With r2SCAN+rVV10, we obtain for the reaction Cl* + AlMe2* → AlMe2Cl (ligand's removal by a reducing agent's fragment; following AlMe2Cl → AlMe2* + Cl*; the grafted Al is bonded to three Rh of the surface) on clean rhodium (111) surface (0.99 nm² simulation cell) (remark: r2SCAN+rVV10's magnetism here may be an artefact) a d(Al–Cl) at the TS (bond formed) of 2.63 Å, a TS bond length r(Al–Rh), shortest of 3 bonds broken in the reaction of 2.47 Å, a TS bond length r(Al–Rh), longest of 3 bonds broken in the reaction of 2.52 Å, a TS bond length r(Cl–Rh), shortest of 3 bonds broken in the reaction of 2.69 Å, a TS bond length r(Cl–Rh), longest of 3 bonds broken in the reaction of 4.36 Å and a TS bond length of the C–Rh bond that is cleaved of 2.16 Å.